DFT results

At the PBEsol level, the neutral point defect Ir<sub>Mg</sub> in MgYIr<sub>4</sub> (F-43m, No. 216) (24-atom cell, μ<sub>i</sub> = μ<sub>i</sub>(pure element)) shows a formation energy of 2.69 eV.
According to HSE06, the neutral point defect H<sub>i</sub> in HfTi<sub>3</sub>VN<sub>5</sub> (Cm, No. 8) (30-atom cell, μ<sub>i</sub> = μ<sub>i</sub>(pure element)) (remark: doubtful: it includes the strain energy of another functional's geometry) has a formation energy of 2.09 eV.
At the r2SCAN level, a neutral Pd vacancy (9-fold site) in Pd2Si (P4/nmm) (24-atom cell, Si-rich) shows a formation energy of 1.04 eV.
At the MACE-MPA-0 (machine-learned potential) level, the neutral point defect v<sub>S</sub> (next to 6 Y) in Y<sub>4</sub>ScS<sub>5</sub> (I4/mmm, No. 139) (50-atom cell, μ<sub>i</sub> = μ<sub>i</sub>(pure element)) shows a formation energy of 3.77 eV.